Co6 Pb1 Sc12 (Im-3) / r2SCAN / shear modulus: 44 GPa / E: 111 GPa
Cs1 N36 Nb6 Si18 W3 (P-6m2) / r2SCAN / shear modulus: 42 GPa / E: 106 GPa
In17 Li3 N18 (Pm) / r2SCAN / shear modulus: 56 GPa / E: 146 GPa
Al4 Co1 (Cmmm) / r2SCAN / shear modulus: 75 GPa / E: 185 GPa
C2 Mo1 Ta1 (P63/mmc) / r2SCAN / shear modulus: 167 GPa / E: 430 GPa
Os2 Pa1 Si2 (I4/mmm) / r2SCAN / shear modulus: 110 GPa / E: 281 GPa
Cu3 I2 Se1 (Imm2) / r2SCAN / shear modulus: 16 GPa / E: 44 GPa
CuAlO2 (P41212) / r2SCAN / shear modulus: 28 GPa / E: 76 GPa